CdMg4S4Se in I-4m2 by SevenNet-0 (machine-learned potential) → bulk modulus 52 GPa
RbLiSe in P4/nmm by PET-OMat-S (machine-learned potential) → bulk modulus 21 GPa
CuHf4C2S in P-6m2, no. 187 by r2SCAN meta-GGA → volume 15 Å³ per atom
NaK2H2F in Cm, no. 8 by DFT (PBEsol) → calculated band gap 3.2 eV